Calculated properties

Q: What does r2SCAN meta-GGA give for As2 Mg1 O6 (space group P3̄1m, #162)?
A: The maximum phonon frequency is 793 cm-1, the highest LO phonon frequency at Γ is 793 cm-1, the average phonon wavenumber is 457 cm-1, the θD (from mean phonon frequency) is 878 K, the max. phononic bandgap width is 0 cm-1 and the vibrational zero-point energy is 85.1 meV/atom.

Task: estimate the r2SCAN meta-GGA result for As1 Cs1 F6 (space group R3̄, #148).
Answer: electron Fröhlich coupling constant 6.70, αh 42.2 and average longitudinal optical (LO) phonon energy 25 meV

Task: estimate the r2SCAN meta-GGA result for Ca4SmO(BO3)3 (space group Cm).
Answer: elastic constant C44 26.0 GPa, elastic constant C55 44.6 GPa, elastic constant C66 47.1 GPa, elastic constant C15 1.8 GPa, elastic constant C25 -0.3 GPa and elastic constant C35 5.1 GPa

Task: estimate the r²SCAN+rVV10 result for AmOBr (space group P4/nmm).
Answer: spontaneous magnetization 1.13 T and spin polarization of the density of states at the Fermi level 100 %

Task: estimate the r²SCAN+rVV10 result for defect chalcopyrite HgGa₂Te₄.
Answer: theoretical direct band gap 1.15 eV and theoretical energy gap including spin-orbit interaction 0.88 eV

Task: estimate the r2SCAN meta-GGA result for Ba1 O4 Y2 (space group Pnma, #62).
Answer: vibrational frequency with the highest IR intensity 260 cm-1, infrared intensity IIR of the strongest IR-active phonon 2009 km/mol, total IR intensity 5912 km/mol and maximum polar LO phonon wavenumber 583 cm-1

Task: estimate the r²SCAN + SOC result for Ni1 Sb1 Y1 (space group F4̄3m, #216) (remark: The undoped crystal's own electrons and holes change the coefficient by 10 μV/K or more up to 10¹⁹ per cm³ at 600 K and up to 10²⁰ at 900 K, and the second set's often at heavier doping and lower temperature too. Those values hang on the gap, and on giving electrons and holes the same relaxation time. HSE06 gives these bands a gap of 0.39 eV).
Answer: 300 K thermoelectric power (TEP) without doping 155 uV/K, 600 K thermoelectric power (TEP) without doping 54 uV/K and 900 K thermoelectric power (TEP) without doping 21 uV/K

Task: estimate the r2SCAN meta-GGA result for Li2Al2Si3O10·2H2O (space group Fdd2).
Answer: average Li vibrational frequency ωav 284 cm-1, average Al vibrational frequency ωav 492 cm-1, average H vibrational frequency ωav 1685 cm-1, average Si vibrational frequency ωav 603 cm-1 and average O vibrational frequency ωav 489 cm-1

Q: What does r²SCAN+rVV10 give for Bi2 O1 Sr4 (space group I4mm, #107)?
A: The average Sr vibrational frequency ωav is 108 cm-1, the average Bi vibrational frequency ωav is 70 cm-1 and the average O vibrational frequency ωav is 274 cm-1.

Q: What does r²SCAN+rVV10 give for BaS3 (space group P-421m)?
A: The single-axis rms displacement u_rms (Ba, 0 K) is 0.041 Å and the single-axis rms displacement u_rms (S, 0 K) is 0.056 Å.

Task: estimate the r²SCAN+U result for Ca1 Ni2 O4 (space group P2/c, #13) (T = 600 K).
Answer: size of cubic forces relative to harmonic forces in per cent for classical thermal motion 21, percentage contribution of four-phonon processes to the scattering of heat-carrying phonons 7 and percentage of lattice thermal conductivity from wave-like tunnelling 22

Task: estimate the HSE06 + SOC result for electrons in Ga2TiO5 (space group C2/c).
Answer: Seebeck coefficient (1e+18 cm⁻³ doping, 900 K) -722 uV/K, Seebeck coefficient (1e+19 cm⁻³ doping, 900 K) -524 uV/K, Seebeck coefficient (1e+20 cm⁻³ doping, 900 K) -326 uV/K and Seebeck coefficient (1e+21 cm⁻³ doping, 900 K) -131 uV/K